{"compound": "PtSi2", "space_group": "Fm-3m", "method": "DFT-r2SCAN", "atomic volume [Å3/atom]": 16.0}
{"compound": "Pt5Si3(041) surface", "space_group": "Pbam", "method": "DFT-r2SCAN", "surface energy per unit area [J m-2]": 1.12}
{"compound": "TaVN", "space_group": "P4/nmm", "method": "r2SCAN, from the Fermi surface", "mean intraband plasma frequency [eV]": 5.15}
{"compound": "Zn2SiSe4(100) surface", "space_group": "I-4", "method": "r2SCAN+rVV10", "IP [eV]": 5.58}